Calculations on triclinic CaNiP2O7 [P-1, No. 2] with r²SCAN+U yield a DOS effective mass md* of the conduction band of 29 m₀, an effective density of states for electrons at T = 300 K of 4e+21 cm⁻³, a gap to the next-higher conduction band in the same spin channel of 0.02 eV, a hole mass of 16 m₀, a hole density-of-states effective mass of 12 m₀ and a valence-band effective DOS at 300 K of 1.1e+21 cm⁻³.
With r2SCAN, we obtain for monoclinic CaEu(CN2)Br2 [Cm, No. 8] a DOS effective mass md* of the conduction band of 1.8 m₀, an effective density of states for electrons at T = 300 K of 5.9e+19 cm⁻³, a gap to the next-higher conduction band in the same spin channel of 0.12 eV, an absolute energy difference between the majority- and minority-spin conduction band edges of 0.27 eV, a hole density-of-states effective mass of 18 m₀ and a valence-band effective DOS at 300 K of 2e+21 cm⁻³.
Calculations on Rb3Na2Cl3F2 [I4/mmm] with r²SCAN+rVV10 yield a DOS effective mass md* of the conduction band of 0.47 m₀, an effective density of states for electrons at T = 300 K of 8e+18 cm⁻³, an energy distance from the lowest conduction band to the next of 1.00 eV, a hole mass of 2.7 m₀, a hole density-of-states effective mass of 6.3 m₀ and a valence-band effective DOS at 300 K of 4e+20 cm⁻³.
Calculations on Tl2LaCeSe4 [P2/m] with r²SCAN+rVV10 yield a DOS effective mass md* of the conduction band of 6.4 m₀, an effective density of states for electrons at T = 300 K of 4e+20 cm⁻³, a gap to the next-higher conduction band in the same spin channel of 0.00 eV, an absolute energy difference between the majority- and minority-spin conduction band edges of 0.40 eV, a hole density-of-states effective mass of 16 m₀ and a valence-band effective DOS at 300 K of 1.6e+21 cm⁻³.
With r²SCAN+rVV10, we obtain for C16H28MnN10O10 [P-1] a DOS effective mass md* of the conduction band of 12 m₀, an effective density of states for electrons at T = 300 K of 1.1e+21 cm⁻³, a gap to the next-higher conduction band in the same spin channel of 0.03 eV, an absolute energy difference between the majority- and minority-spin conduction band edges of 0.00 eV, a hole density-of-states effective mass of 14 m₀ and a valence-band effective DOS at 300 K of 1.3e+21 cm⁻³.
Calculations on orthorhombic AmBrCl [Pnma, No. 62] with r²SCAN+rVV10 yield a DOS effective mass md* of the conduction band of 0.37 m₀, an effective density of states for electrons at T = 300 K of 5.7e+18 cm⁻³, a gap to the next-higher conduction band in the same spin channel of 0.27 eV, an absolute energy difference between the majority- and minority-spin conduction band edges of 0.49 eV, a hole mass of 37 m₀ and a hole density-of-states effective mass of 16 m₀.
Calculations on monoclinic CdHCl [P2_1/c, No. 14] with r2SCAN yield a DOS effective mass md* of the conduction band of 0.35 m₀, an effective density of states for electrons at T = 300 K of 5.3e+18 cm⁻³, an energy distance from the lowest conduction band to the next of 0.95 eV, a hole mass of 1.0 m₀, a hole density-of-states effective mass of 1.7 m₀ and a valence-band effective DOS at 300 K of 5.8e+19 cm⁻³.
Calculations on C13H11ClCuN3 [Cmc21] with r²SCAN+rVV10 yield a DOS effective mass md* of the conduction band of 9.3 m₀, an effective density of states for electrons at T = 300 K of 7.2e+20 cm⁻³, an energy distance from the lowest conduction band to the next of 0.16 eV, a hole mass of 9.6 m₀, a hole density-of-states effective mass of 11 m₀ and a valence-band effective DOS at 300 K of 9.6e+20 cm⁻³.